rutile-phase TiO2 containing 1 Y and 1 P in place of Ti atoms per 8 formula units, most stable configuration found, cell and ions fully relaxed, P1 symmetry, ideal rutile axes (a ≤ b)
functional: GGA-PBEsol
remark: not checked against measurements
unit cell parameter a: 4.641 Å
b: 4.744 Å
unit-cell edge length c: 3.012 Å
V/f.u.: 33.12 Å^3
largest deviation of α, β or γ from 90°: 2.0 degrees

gas-phase bond cleavage in IrCl(CO)2⁻ yielding Ir(CO)2 + Cl⁻
functional: ωB97M-V//ωB97X-D3(BJ)
remark: not checked against measurements
E_diss at 0 K: 2.21 eV

transformation of HF plus SiH(OH)(SiH3)2 into SiHF(SiH3)2 plus H2O under aqueous conditions, 1 M undissociated species in pure water, implicit solvent only
functional: PBE0-D3(BJ)/SMD//B3LYP-D4
remark: checked against only a few measurements; the continuum hydrates HF too weakly
ΔG at 25 °C: -29.0 kJ/mol

aqueous conversion of [Fe(NO3)3(H2O)2] (pentagonal bipyramidal, sextet, ligand bound by 5 O) to [Fe(NO3)3(H2O)3] (pentagonal bipyramidal, sextet, ligand bound by 4 O), balanced by liquid water; ligand, in any protonation state: nitrate
functional: r2SCAN-D4/SMD//B3LYP-D4 with no outer waters
remark: not checked against measurements
ΔG°(25 °C): 15.9 kJ/mol

pristine Co(0001), tetrakis(dimethylamido)molybdenum adsorbed, slab cell with a surface area of 0.84 nm²
functional: r2SCAN+rVV10
remark: crowded by its periodic images
shortest distance from the molecule's Mo to the surface's Co: 2.64 Å
shortest distance from the molecule's N to the surface's Co: 2.00 Å
adsorption-induced elongation of the molecule's longest-stretched Mo-N bond: 15 %
Q_Bader(adsorbate): -0.13 e

dissociative electron attachment to gas-phase CdCl2 yielding CdCl⁻ + Cl
functional: PBE0-D3(BJ)//ωB97X-D3(BJ)
remark: not checked against measurements
thermochemical threshold at 0 K: 1.60 eV

electron-induced heterolytic cleavage SiHI → SiI⁺ + H⁻ in the gas phase
functional: B2GP-PLYP-D3(BJ)//ωB97X-D3(BJ)
remark: not checked against measurements
thermochemical threshold at 0 K: 9.59 eV

Pca2_1 HfO2 (010) slab in vacuum (8 cation layers), polar axis along c, 2 H2O adsorbed on each surface per 26 Å² cell
functional: HSE06 on r2SCAN+rVV10 geometries
remark: this method missed its lab check; sensitive to the arrangement of H; the k-mesh can miss a band edge
ionisation energy from the bulk band edge (mean of both faces): 8.05 eV

dissociative electron attachment to gas-phase GeClBr2 yielding GeBr2⁻ + Cl
functional: B2GP-PLYP-D3(BJ)//ωB97X-D3(BJ)
remark: not checked against measurements
thermochemical threshold at 0 K: 0.41 eV

HfSiO4/Si(001) interface, Si atom (bonded to 4 O at 1.60 to 1.63 Å; 7.6 Å into the amorphous HfSiO4 from the interface) in a stack
functional: r2SCAN ΔSCF on HSE06 geometries
remark: atoms' shifts narrowly missed their lab check; one small model of the interface; the frozen core made Si's shifts 12% too large in test molecules; includes this model's interface dipole
ΔBE(Si 2p) vs. the mean in the Si interior: 3.27 eV

S impurity at the fcc Cu Σ9[1-10](111)/(-1-15) asymmetric tilt grain boundary, areal solute density 1/1.00 nm⁻²
functional: RPBE
remark: the same calculation in r2SCAN missed its lab check
segregation energy at the most stable site, relative to a substitutional site in bulk Cu (negative = favorable segregation): -0.54 eV

Si(111):H with a single H on every topmost Si atom, Mo atom (in Cl2HMoO2; bonded to 2 O, H and 2 Cl, and to Si of the surface) of reacted MoO2Cl2 (split into Cl2MoO (on H and Si) and O (on Si)), at a coverage of 0.87/nm²
functional: r2SCAN ΔSCF on r2SCAN+rVV10 geometries
remark: not checked against measurements; other products may be lower; less sure for a transition metal in a compound
initial-state term of the Mo 3d5/2 BE shift against Mo with bonds to 2 O and 2 Cl in MoO2Cl2 vapour: -2.38 eV

Ag_Sn in free-standing monolayer 1T-SnS2
functional: r2SCAN+rVV10
remark: such values missed their lab check
acceptor level (0/−) above Ev: 1.27 eV
acceptor level (0/−) below Ec: 0.69 eV
defect level ε(0/-1) with respect to the vacuum level: -5.85 eV
double acceptor level (−/2−) above Ev: 2.42 eV
double acceptor level (−/2−) below Ec: -0.47 eV
defect level ε(-1/-2) with respect to the vacuum level: -4.69 eV

Rh (space group Fm-3m), self-supporting film (orientation (111), thickness 1.76 nm), slab of 8 atomic layers, ordered N adlayer (8 atoms/nm²) on the top surface, 300 K, transport along [10-1]
functional: PBEsol on rescaled r2SCAN geometries
remark: not checked against measurements; functionals differ widely on its moments; for the clean film: the relaxation wasn't fully converged
G_bal/G_bal,clean along the same crystal direction: 0.862

free-standing TiO2(100) thin film (rutile, P42/mnm, 3 cation layers), clean surface
functional: HSE06 on r2SCAN+rVV10 geometries
remark: this method missed its lab check; the k-mesh can miss a band edge
ionisation energy from the bulk band edge (mean of both faces): 8.53 eV

sapphire (Al2O3), O interstitial next to an O interstitial, charge -1, spin 1/2, about C1 symmetry, nucleus: O with 3 Al at 1.85 to 1.91 Å and 1 O at 1.90 Å, part of the defect and with the most spin
functional: HSE
remark: this charge is never the stable one
principal component of A(¹⁷O) with the smallest absolute value: 40.7 MHz
principal component of A(¹⁷O) with the second-largest magnitude: 40.7 MHz
largest-magnitude principal value of the ¹⁷O hyperfine tensor: -209 MHz
core contribution to the ¹⁷O Fermi contact term: 70.6 MHz